DFT results

At the r²SCAN ΔSCF level, the nearest metal to an H on metal at an O vacancy holding one H (charge +1) in amorphous InGaZnO4 of low density (5.53 g/cm³) (remark: not checked against measurements; a learned potential made the glass; without the cell's charged background, about 0.2 eV higher per unit of positive charge; some sites include a lasting rearrangement of the glass) shows a core-level Ga 2p binding-energy shift (relative to its element's mean in the defect-free film, mean over 14 sites where that is Ga) of 0.20 eV, a core-level Ga 2p binding-energy shift (relative to its element's mean in the defect-free film, lowest of 14 sites where that is Ga) of -0.35 eV, a core-level Ga 2p binding-energy shift (relative to its element's mean in the defect-free film, highest of 14 sites where that is Ga) of 0.86 eV, a core-level Ga 2p binding-energy shift (relative to its element's mean in the defect-free film, mean over the 11 sites where it's bonded to 3 O and 1 H) of 0.22 eV, a core-level Ga 2p binding-energy shift (relative to its element's mean in the defect-free film, mean over the 3 sites where it's bonded to 4 O and 1 H) of 0.15 eV and a core-level Zn 2p binding-energy shift (relative to its element's mean in the defect-free film, mean over 4 sites where that is Zn) of 0.62 eV.